At the optB86b-vdW level, PtSSe/HfS2 heterobilayer (top/bottom) in AbC/BaC stacking, upper layer S-Pt-Se bottom to top (sites lettered from the bottom, anions in capitals, strained to a common lattice) (remark: not checked against measurements; sensitive to the choice of valence shells) shows an energy relative to AbC AcB stacking of 7.54 meV per unit cell and an interlayer spacing between the facing atomic planes of 2.946 Å.

According to rev-vdW-DF2, a bilayer of PtSSe (Se-Pt-S from the bottom) on PtS2 midway between AbC AcB and AbC BaC stacking (sites lettered from the bottom, anions in capitals, strained to a common lattice) (remark: not checked against measurements; sensitive to the choice of valence shells) has an energy relative to AbC AcB stacking of 32.11 meV per unit cell and an interlayer spacing between the facing atomic planes of 3.012 Å.